With r2SCAN, we obtain for Ti₆BSi₂ [P-62m] (under biaxial strain of +1.6% in the (0001) plane, other dimensions fixed) a DOS near E_F (about ±0.2 eV) of 0.570 states/eV per atom, a strain energy per atom of 8.815 meV per atom and a half-trace of the in-plane stress tensor (compression negative) of 5.860 GPa.

When unstrained Ni3Sn4 (C2/m) is measured, the band gap is 0 eV (metallic, no gap). With AM05, we obtain for Ni₃Sn₄ [C2/m] (biaxial ε_∥ = +0.8%, (010) plane) a computed E_gap of 0.0 eV.

Calculations on magnesium sulfide [P3m1] (biaxial ε_∥ = +1%, (0001) plane) with PBE yield a strain perpendicular to the (0001) plane of -0.792 %.

Calculations on Sn₂Ge₃Se₃Te₂ [R3m] ([010] axis strained uniaxially by +2.4%) with PBE yield a strain energy per atom of 2.609 meV per atom and a uniaxial tensile stress (negative in compression) of 1.290 GPa.

In experiments on MoN (hexagonal), the density is 9.2 g/cm³ (298 K). With PBE, we obtain for MoN [P63/mmc] a lattice constant a of 2.860 Å, a cell length c of 11.41 Å, a mass density of 9.035 g/cm^3 and an average nearest-neighbour interatomic distance of 2.166 Å.

With PBE, we obtain for EuGa₃Al [I4mm] ([001] axis strained uniaxially by +1.6%) (remark: doubtful) a DOS near E_F (about ±0.2 eV) of 0.379 states/eV per atom and a spin polarization around the Fermi energy of 43.75 %.

Calculations on TiVO4 [Cmmm] with SevenNet-0 (machine-learned potential) yield a volume of 11 Å³/atom.

With r2SCAN+D3(BJ), we obtain for ScB₃N₄ [Imm2] a heat of formation of -0.6 eV atom⁻¹.

Measurements on GaAs (cubic, F-43m) find a bulk modulus of 75 GPa. Calculations on rock-salt gallium arsenide [Fm-3m] with GFN1-xTB (tight binding) yield a bulk modulus B of 68 GPa.

With SCAN, we obtain for Sr2HfRuO6 [I4/m] (+2.4% uniaxial strain along [100]) a net magnetization of 0.0 μB per atom.

With PBE, we obtain for Cd4Hg2SSe5 [P3m1] a lattice constant a of 4.361 Å, a cell length c of 21.40 Å, a mass density of 6.019 g/cm^3, an average nearest-neighbour interatomic distance of 2.662 Å, a shortest Cd nearest-neighbour distance of 2.621 Å and a largest Cd–ligand distance in the first coordination shell of 2.691 Å.

With MS2, we obtain for a sheet of GaS an electron effective mass m* of 0.56 m_e.

Calculations on LaOs₃Pb₂ [P6/mmm] with PET-OMat-S (machine-learned potential) yield a volume of 21 Å³/atom.

Calculations on Ti₂W₂CoCu₃ [I4mm] with MACE-MPA-0 (machine-learned potential) yield a lowest zone-centre optic mode frequency (negative when imaginary) of 15.59 cm^-1.

With PBE0@PBE, we obtain for CaPbTe₂ [P4/mmm] (biaxial ε_∥ = +2.4%, (001) plane) a computed smallest direct gap of 2.054 eV.

Calculations on InAl [R-3m] with PBEsol yield a computed E_gap of 0.0 eV.